Calculated properties

Calculations on B on C's site next to B on Si's site in 3C-SiC in F-43m (3C polytype, charge -1, spin 1/2, about C3v symmetry, nucleus: Si with 4 C at 1.89 to 1.90 Å, 4.66 Å from the atom with the most spin, mean of 3 alike) with r2SCAN on HSE06 geometries (remark: the isotropic part lacks core polarization) yield an isotropic hyperfine constant a(²⁹Si) of -28.3 MHz and a ²⁹Si anisotropic HFCC A_aniso (A∥ = A_iso + 2A_aniso) of -3.73 MHz.